Calculated properties

- MoCl* → Mo* + Cl* on Si-precovered Mo(321) (16.2 Si/nm²), A = 1.11 nm²: RPBE//rev-vdW-DF2 (remark: the surface itself rearranges; the layer rearranges into a higher form than its reference, and a lower one may exist) reverse reaction barrier with respect to separately adsorbed products 0.37 eV